Simulation summary

[r²SCAN+U] NiAsO3 (-1 1 1) (P1, #1) (remark: may be polar): surface energy γ = 0.80 J/m^2
[r²SCAN+rVV10] alpha-CoSn3, ISPIN = 1: density = 8.49 g/cc, atomization energy per atom = 3.80 eV atom⁻¹, N(E_F) = 0.371 per eV per atom
[r²SCAN] Mn3Pt (10-10) (P6_3/mmc, #194): work function = 4.59 eV
[r²SCAN] Ti4CuBi2 (I4/mcm, #140): density = 8.02 g/cc, signed distance to the hull of all other phases (positive above) = -12 meV per atom, atomization energy per atom = 4.12 eV atom⁻¹, N(E_F) = 0.45 per eV per atom
[r²SCAN] Mg3Rh3Ge (R-3m, #166): compression modulus = 126 GPa
[r²SCAN] LiMgPtGe (F-43m, #216): compression modulus = 101 GPa
[r²SCAN] Mn13Fe3 (0 3 1) (Amm2, #38): surface energy γ = 1.96 J/m^2
[HSE] RbInTe2 (I4/mcm, #140): calculated smallest direct gap = 2.17 eV